Simulation summary

According to LAK, K$_{2}$TeCl$_{4}$I$_{2}$ (I4/mmm) has a m$_{h}$* (harmonic average over directions) of 0.903 m₀.
At the rVV10 level, yttrium(III) bromide (YBr$_{3}$) (R-3) shows a m$_{h}$* (harmonic average over directions) of 0.883 m₀, a Voigt–Reuss–Hill shear modulus of 6.77 GPa, a modulus of elasticity (Hill average) of 17.45 GPa, a C$_{11}$ of 26.76 GPa and a C$_{12}$ of 13.05 GPa.
At the DFT-r2SCAN level, perovskite potassium trifluorozincate (-1.2% isotropic strain within the (110) plane) (remark: doubtful) shows a m$_{h}$* (harmonic average over directions) of 1.149 m₀.
According to DFT-r2SCAN, GaSe2 (P1) (+2.4% uniaxial strain along [100]) has a m$_{h}$* (harmonic average over directions) of 1.631 m₀, a strain-induced change in total energy of 3.261 meV per atom and a uniaxial stress (+ tensile, − compressive) of 1.705 GPa.
At the DFT-PBEsol level, SnPtS$_{4}$ (Imma) (at the lattice parameters of SnPtSe$_{4}$) shows a m$_{h}$* (harmonic average over directions) of 0.865 m₀.
At the DFT-HSE06 level, Sc₃Ag₃ReSe₈ (R-3m) shows a m$_{h}$* (harmonic average over directions) of 0.284 m₀ and a max. atomic spin moment m$_{s}$ of 2.262 Bohr magnetons.
According to DFT (LDA), BaB$_{2}$O$_{3}$F$_{2}$ (P31m) (remark: doubtful) has a m$_{h}$* (harmonic average over directions) of 1.868 m₀.
According to BEEF-vdW, BaSr$_{3}$O$_{3}$ (Imm2) (+0.5% isotropic strain within the (001) plane) has a m$_{h}$* (harmonic average over directions) of 0.564 m₀.
At the PBEsol+D3(BJ) level, germanium(IV) sulfide (GeS$_{2}$) (I-42d) (remark: doubtful: it relaxed to a cell whose proportions differ from the given one's by over 8%) shows a m$_{h}$* (harmonic average over directions) of 0.490 m₀.
At the LAK level, Sr$_{3}$MgFe$_{2}$O$_{9}$ (P-3m1) (-4.5% isotropic strain within the (0001) plane) shows a m$_{h}$* (harmonic average over directions) of 1.213 m₀ and a max. atomic spin moment m$_{s}$ of 2.545 Bohr magnetons.
At the DFT-PBEsol level, Cs$_{2}$La$_{2}$TeSe$_{3}$ (P3m1) ((11-20) plane strained biaxially by +3%, remaining dimensions unchanged) shows a m$_{h}$* (harmonic average over directions) of 0.699 m₀, a strain-induced change in total energy of 13.99 meV per atom and a mean biaxial stress (tension positive) of 1.951 GPa.
At the r2SCAN+rVV10 level, Mo$_{4}$SSe$_{3}$Te$_{4}$ (Cm) (sheared by +3.6% between the [010] and [100] axes) shows a m$_{h}$* (harmonic average over directions) of 1.571 m₀, a strain-induced change in total energy of 1.586 meV per atom and a shearing stress (τ) of 0.593 GPa.
At the rVV10 level, C$_{7}$H$_{6}$N$_{2}$ (P2$_{1}$) (remark: doubtful) shows a m$_{h}$* (harmonic average over directions) of 6.652 m₀.
According to DFT-r2SCAN, 6H-Ba$_{3}$SrTa$_{2}$O$_{9}$ (+0.8% isotropic strain within the (0001) plane) (remark: doubtful) has a m$_{h}$* (harmonic average over directions) of 4.586 m₀.
According to GAM, HfZr2SiO8 (Pmmn) has a m$_{h}$* (harmonic average over directions) of 2.416 m₀.
According to r2SCAN+D4, C$_{7}$H$_{7}$FO$_{4}$ (P-1) (remark: doubtful) has a m$_{h}$* (harmonic average over directions) of 3.584 m₀.